Relaxed structures from a DFT study of Cu(dmap)2 adsorbed on Al-terminated θ-CuAl2(001) precovered with 1.6 dmap per nm²

They can include metastable forms and reference structures, such as a clean host or a free molecule. Learned potentials proposed many of the starting structures, and made any amorphous part.

A slab (Al80C25Cu31H60N5O5), relaxed in rev-vdW-DF2 with the first 60 atoms held:
206
Lattice="13.5152 0 0 0 13.5152 0 0 0 27.5" pbc="T T F"
Al 2.275 0.068 6
Al 5.474 0.428 6
Al 13.447 2.275 6
Al 3.131 2.635 6
Al 7.681 2.771 6
Al 10.88 3.131 6
Al 5.338 4.978 6
Al 8.537 5.338 6
Al 13.087 5.474 6
Al 2.771 5.834 6
Al 10.744 7.681 6
Al 0.428 8.041 6
Al 4.978 8.177 6
Al 8.177 8.537 6
Al 2.635 10.384 6
Al 5.834 10.744 6
Al 10.384 10.88 6
Al 0.068 11.24 6
Al 8.041 13.087 6
Al 11.24 13.447 6
Cu 0 0 7.218
Cu 9.461 1.352 7.218
Cu 5.406 2.703 7.218
Cu 1.352 4.055 7.218
Cu 10.812 5.406 7.218
Cu 6.758 6.758 7.218
Cu 2.703 8.109 7.218
Cu 12.164 9.461 7.218
Cu 8.109 10.812 7.218
Cu 4.055 12.164 7.218
Al 3.987 0.924 8.435
Al 7.186 1.284 8.435
Al 11.736 1.419 8.435
Al 1.419 1.779 8.435
Al 9.393 3.627 8.435
Al 12.591 3.987 8.435
Al 3.627 4.122 8.435
Al 6.826 4.482 8.435
Al 1.284 6.33 8.435
Al 4.482 6.69 8.435
Al 9.033 6.826 8.435
Al 12.232 7.186 8.435
Al 6.69 9.033 8.435
Al 9.889 9.393 8.435
Al 0.924 9.529 8.435
Al 4.122 9.889 8.435
Al 12.096 11.736 8.435
Al 1.779 12.096 8.435
Al 6.33 12.232 8.435
Al 9.529 12.591 8.435
Cu 0 0 9.653
Cu 9.461 1.352 9.653
Cu 5.406 2.703 9.653
Cu 1.352 4.055 9.653
Cu 10.812 5.406 9.653
Cu 6.758 6.758 9.653
Cu 2.703 8.109 9.653
Cu 12.164 9.461 9.653
Cu 8.109 10.812 9.653
Cu 4.055 12.164 9.653
Al 3.086 2.517 10.687
Al 7.715 2.812 10.737
Al 10.675 7.7 10.716
Al 5 8.26 10.728
Al 5.515 0.4 10.797
Al 13.396 2.276 10.782
Al 5.337 4.967 10.83
Al 8.529 5.327 10.791
Al 13.081 5.479 10.825
Al 2.838 5.808 10.757
Al 0.427 8.045 10.829
Al 8.178 8.53 10.801
Al 2.63 10.417 10.767
Al 5.863 10.814 10.837
Al 10.414 10.908 10.79
Al 0.097 11.249 10.752
Al 8.034 13.079 10.822
Al 11.274 13.468 10.846
Al 10.856 3.09 10.852
Al 2.253 13.475 10.916
Cu 5.419 2.7 12.099
Cu 1.304 4.09 12.102
Cu 10.773 5.313 12.083
Cu 6.742 6.706 12.123
Cu 2.675 8.119 12.126
Cu 12.205 9.45 12.101
Cu 8.106 10.804 12.145
Cu 9.493 1.321 12.193
Cu 4.136 12.184 12.181
Cu 0.056 13.489 12.204
Al 7.164 1.187 12.897
Al 1.256 6.354 12.939
Al 12.096 7.193 12.946
Al 1.036 9.898 12.945
Al 3.887 1.011 12.974
Al 1.434 1.831 13.037
Al 3.554 4.005 12.963
Al 7.003 4.39 12.963
Al 4.47 6.718 13.003
Al 6.626 8.96 12.997
Al 9.906 9.315 13.029
Al 4.135 9.857 13.021
Al 9.701 12.484 12.983
Al 12.539 3.74 13.052
Al 9.006 6.814 13.142
Al 12.187 11.675 13.114
Al 11.717 1.217 13.38
Al 9.417 3.513 13.369
Al 6.266 11.733 13.512
Al 2.086 12.249 13.643
O 13.475 6.849 14.223
O 6.681 13.483 14.247
O 3.962 5.346 14.257
Cu 10.932 5.487 14.443
H 0.197 8.722 15.092
O 9.623 3.684 15.175
H 5.527 4.519 15.349
H 0.212 0.268 15.441
C 0.043 7.663 15.406
O 2.615 12.361 15.353
H 9.301 1.687 15.549
C 4.546 5.003 15.541
H 11.519 8.322 15.514
H 0.151 2.039 15.611
H 6.4 2.351 15.551
H 2.159 7.56 15.647
H 8.211 10.077 15.604
H 8.52 11.817 15.572
C 6.65 0.198 15.67
N 11.791 1.073 15.665
H 4.878 1.426 15.678
H 3.462 3.12 15.676
H 5.255 7.045 15.679
N 6.465 11.26 15.678
H 6.085 9.189 15.787
H 11.674 12.483 15.838
H 11.806 3.131 15.924
H 4.636 10.218 15.891
H 7.697 0.257 16.027
C 13.233 1.091 15.967
C 5.922 1.479 16.026
C 9.751 2.574 16.047
C 7.887 11.041 16.023
H 4.87 12.562 16.04
H 10.131 13.329 16.048
C 12.196 7.68 16.107
C 1.263 7.259 16.212
C 5.686 10.125 16.201
C 11.231 2.28 16.318
C 3.626 4.035 16.268
C 4.771 6.286 16.341
N 11.489 6.388 16.287
H 9.636 7.396 16.313
C 5.949 12.511 16.277
C 11.204 13.377 16.27
H 2.645 4.502 16.445
H 7.25 5.451 16.423
H 1.311 6.176 16.382
H 0.884 12.305 16.49
H 13.111 5.06 16.608
H 3.792 6.691 16.635
C 1.985 12.324 16.613
H 2.127 10.166 16.695
H 2.24 0.954 16.84
C 10.196 6.685 16.938
H 9.621 5.756 17.018
H 7.315 7.129 17.031
H 13.392 1.004 17.058
H 5.923 1.628 17.118
H 7.961 3.137 17.137
H 12.328 8.161 17.1
H 8.017 11.038 17.123
H 4.069 3.759 17.236
C 12.262 5.482 17.158
H 1.281 7.774 17.184
C 8.994 2.835 17.348
C 6.983 6.093 17.276
H 5.755 10.1 17.307
C 2.388 0.038 17.43
H 11.431 2.19 17.407
C 2.375 11.035 17.352
H 6.08 12.499 17.378
H 11.356 13.391 17.369
H 11.613 4.662 17.485
N 5.556 6.032 17.544
H 3.467 11.043 17.488
H 3.458 13.493 17.689
H 9.475 3.64 17.927
H 10.352 7.121 17.947
H 8.979 1.931 17.98
H 12.629 6.019 18.055
H 0.044 9.794 18.098
H 13.36 11.569 18.15
H 7.542 5.749 18.159
H 1.822 0.105 18.371
H 5.405 7.975 18.452
C 0.339 10.721 18.644
C 5.191 6.899 18.652
N 1.779 10.913 18.682
H 4.119 6.798 18.872
H 2.289 8.849 19.009
H 5.757 6.606 19.549
C 2.422 9.864 19.455
H 3.502 10.061 19.524
H 13.464 10.65 19.67
H 2.007 9.841 20.474
